hexagonal gallium(III) nitride, (Al(Ga) + Beᵢ) complex, charge +2, Cs symmetry, local vibrational mode: the 4th highest of 10 found about its light atoms, mostly of atoms other than the defect's Be and Al | DFT (r2SCAN) (remark: further local modes may be missing; may lie within the host's longitudinal optical band) | fraction of the mode's kinetic energy on one N atom 1.67 Å from the defect Be atom: 0.02